At the r2SCAN level, Al3LaRh2 (space group Cmcm, #63) shows a nearest-neighbour bond length d(Rh–Al) of 2.46 Å and a nearest-neighbour bond length d(La–Al) of 3.17 Å. According to r2SCAN with spin–orbit coupling, CuLaSrTe3 (space group Cmcm, #63) has a SOC-induced valence-band spin splitting of 0.00 meV, a valence-band spin-splitting coefficient α of 0.00 eV Å, a magnitude of the conduction-band spin splitting of 0.00 meV and a conduction-band spin-splitting constant α of 0.00 eV Å.